Calculated properties

Q: What does PBEsol give for bismuth pyrotitanate(110) surface in C2/m, No. 12 (film 11.2 angstroms in thickness)?
A: The ionization energy is 6.2 eV.

Q: What does HSE06+D3(BJ) give for the Vac_{F}[0] defect (site 1 of 6) in BaRh2F12 in P-1, No. 2 (30-atom cell, chemical potentials of the pure elements) (remark: doubtful: it includes the strain energy of another functional's geometry)?
A: The defect formation enthalpy ΔH_f is 1.9 eV.